Calculated properties

With HSE06-D3(BJ)//r²SCAN+rVV10, we obtain for the reaction Zr(dmae)3* + F* → ZrF(dmae)3(g) (dmae = 2-dimethylaminoethoxide) at the added Zr atom (originally bonded to 6 F) on β-ZrF₄(100) + 1 ZrF₄ unit (lateral cell area of 1.54 nm²) (remark: not checked against measurements) a desorption energy (E_des) of the etch product of 3.58 eV.